Calculated properties

r2SCAN on r2SCAN+rVV10 geometries predicts that a surface C atom (bonded to 3 H, and to O of the adsorbate; 0.1 Å below the adsorbate-free surface's top heavy atom) beside reacted H2O2 (split into OH (on Si) and CH4O (with CH3 from the slab, with no bond to the surface)) on CH₃-functionalized a-SiO₂ with 4.1 Si-CH₃ sites per nm² (coverage 0.69 per nm²) (remark: one small patch, and a learned potential made the glass; other products may be lower) has a Bader charge of C (ground state) of 0.46 e and a Bader charge of C (with the core hole, counting its charge) of -0.57 e.

r2SCAN on HSE06 geometries gives indium incorporated on the aluminum sublattice in α-Al₂O₃ (charge -1, spin 1/2, about C3 symmetry, nucleus: O with 4 Al at 1.86 to 1.99 Å, 3.12 Å from the atom with the most spin, mean of 3 alike) (remark: this charge is never the stable one) a quadrupole coupling eQVzz/h of ¹⁷O of 2.15 MHz and a net spin on the atom (in its Voronoi cell) of 0.027 electrons.

r2SCAN+rVV10 gives an I atom (bonded to Ta of the surface) of reacted SiH2I2 (split into H2ISi (on Ta) and I (on Ta)) on clean c-TaN(100) with a distorted structure (coverage 0.65 per nm²) (remark: the thin slab distorts; the surface is metastable, as it has a lower form; other products may be lower) a bond length I-Ta (to the surface) of 2.82 Å and a height above the adsorbate-free surface's top heavy atom of 2.2 Å.

DFT-r2SCAN gives titanium incorporated on the dysprosium sublattice in Dy₂O₃ in Ia3̄ (on the 8a site with 6 O neighbours at a mean 2.28 Å) a distance from the Ti atom to its nearest neighbour, O (charge -1) of 2.26 Å and a displacement of the Ti atom from the lattice site (charge -1) of 0.00 Å.